First-principles data

1. (10$\bar{1}$0) GaPdLa surface in P$\bar{6}$2m, no. 189, 18.6 Å film: r2SCAN surface energy 1.11 J/m²
2. anorpiment (arsenic(III) sulfide), Sb$_{S}$ center (site 5 of 6), 1 in 24: LDA net spin moment of the cell 1 μB, largest spin moment on one atom 0.278 μB
3. Hf4Ti3C2N5 in R3m: r2SCAN+SOC (remark: doubtful: it includes the strain energy of another functional's geometry) energy of formation -1.68 eV per atom
4. scandium pyrogermanate in Fd$\bar{3}$m, no. 227: r2SCAN density 5.169 g/cm³, mean distance to the nearest neighbour 1.933 Å, lattice constant a 9.627 Å, mean distance from Ge to its 6 nearest neighbours 1.876 Å
5. RuCu$_3$Ni$_2$Pt$_2$ in I4mm, no. 107: PBEsol bulk modulus 226 GPa
6. TaCrGa in C2/m: r2SCAN density of states within about 0.4 eV of the Fermi level 0.670 states/eV per atom
7. (100) Ir$_2$Mg$_2$Sr surface in I4/mmm, no. 139, 10.9 Å film: HSE06 theoretical band gap 0.00 eV
8. ScInAl2N4 in C2/m: HSE06 (remark: doubtful: it includes the strain energy of another functional's geometry) energy of formation -1.00 eV per atom
9. HfZrNbN3 in P-6m2, neutral Zr vacancy, 48-atom cell: HSE06 density of states within about 0.4 eV of the Fermi level 0.213 states/eV per atom
10. IrTa$_3$ in Pm$\bar{3}$n, no. 223, Ti$_{Ta}$ center, 1 in 24: PBEsol (remark: doubtful) substitution energy -0.27 eV
11. (001) FeV$_{11}$ surface in Immm, no. 71, 6.2 Å film: HISS theoretical band gap 0.00 eV
12. CuAgCo in C2/m, no. 12: PBEsol lattice constant a 8.594 Å, lattice constant b 2.659 Å, lattice constant c 7.361 Å